Simulation summary

Compound	Symmetry	Method	Remark	Result
Pnnm copper diselenide (010)/Pnma molybdenum trioxide (100)	-	r²SCAN+rVV10	this method failed a lab check: work of separation	work of separation 0.280 J/m²
Pnma YAlO3(100) on P21/m Zn3Mo2O9(001)	-	r²SCAN+rVV10	-	work of separation 1.41 J/m²; shortest distance across 1.89 Å; interface dipole -0.369 eV
P63/mmc chromium aluminum carbide (0001)/P63mc aluminum nitride (11-20)	-	r²SCAN+rVV10 with HSE06 band edges	this method failed a lab check: a barrier's change between two metals on one substrate	electron barrier 3.04 eV; hole barrier 2.61 eV
In2TeO6	P42/mnm	r2SCAN	-	volume 12 Å³ per atom
Fm-3m BaO(100) on R-3m Ba3Nb2O8(01-12)	-	r²SCAN+rVV10 with HSE06 band edges	-	valence offset (film less substrate) 2.40 eV; conduction offset (film less substrate) -0.565 eV
P3221 silica (10-10) with a Pbca hafnium oxide (010) overlayer	-	r²SCAN+rVV10 with HSE06 band edges	-	valence offset (film less substrate) 0.515 eV; conduction offset (film less substrate) -1.34 eV
P-4m2 AlInAs2 (100) [zincblende (110)] with a Cm InGa3N4 (010) [wurtzite (11-20)] overlayer	-	r²SCAN+rVV10 with HSE06 band edges	-	valence offset (film less substrate) -1.04 eV; conduction offset (film less substrate) -0.254 eV
Ti2Cr3Ge	P63/mmc	r2SCAN	-	bulk modulus 123 GPa
P3121 tellurium (10-10) with a F-43m indium arsenide (110) overlayer, fit 2	-	r²SCAN+rVV10 with HSE06 band edges	-	valence offset (film less substrate) -0.619 eV; conduction offset (film less substrate) -0.740 eV
platinum silicide/Cd2SeTe (110) interface	-	r2SCAN	-	interface energy 0.722 J/m²
Fm-3m cobalt (100)/P43212 zinc diphosphide (001)	-	r²SCAN+rVV10	-	shortest distance across 2.23 Å; interface dipole 0.310 eV
CuBeAlSi2S7	P61	r2SCAN	-	shear modulus 27 GPa; Young's modulus 69 GPa